Compound  Space group  Functional  Result
CaHf$_4$Pd$_5$  P4/mmm  r²SCAN  electric field gradient V$_{zz}$ at Ca -2.96 ×10²¹ V/m²; (V$_{xx}$ − V$_{yy}$)/V$_{zz}$ at the Ca site 0.00; magnitude of C$_Q$(Ca) 2.92 MHz; highest Ca NQR frequency 0.626 MHz
Bi$_2$CuO$_4$  I4/mmm  r²SCAN  ΔH$_f$ -1.0 eV/atom
MnTi$_6$S$_{12}$  C2/m  r²SCAN  electric field gradient V$_{zz}$ at Mn -1.99 ×10²¹ V/m²; (V$_{xx}$ − V$_{yy}$)/V$_{zz}$ at the Mn site 0.14; magnitude of C$_Q$(Mn) 15.8 MHz; highest Mn NQR frequency 4.73 MHz
GdAu$_2$Si$_2$  I4/mmm  r²SCAN  average Bader charge of Gd 1.65 e; average Bader charge of Au -0.92 e; average Bader charge of Si 0.10 e